{"compound": "IrMn2S4", "space_group": "#91", "method": "HSE06", "calculated smallest direct gap [eV]": 0.88, "calculated band gap in the presence of spin-orbit coupling [eV]": 0.69}